Simulation summary

According to transition-state theory on r²SCAN+rVV10 (no better than guessing on published processes), the initial uptake of tetrakis(tert-butoxo)hafnium after the inhibitor bis(dimethylamino)dimethylsilane (100 Pa; a layer with a one-molecule gap in each cell wherever it stays) on clean Cu(111) vs. amorphous SiO$_{2}$ with 4.1 OH/nm² (at 10 Pa precursor) (remark: this method missed its lab check on sticking probabilities; first steps on ideal surfaces, not a film's selectivity; one patch of a glass that a learned potential made; the slab has a lower form; this approach missed its lab check on selectivity; uptake on SiO2 may be too high) has a log10(R_Cu(111)/R_SiO$_{2}$) for uptake at 150 °C of 4.0 and a log10(R_Cu(111)/R_SiO$_{2}$) for uptake at 250 °C of 4.0.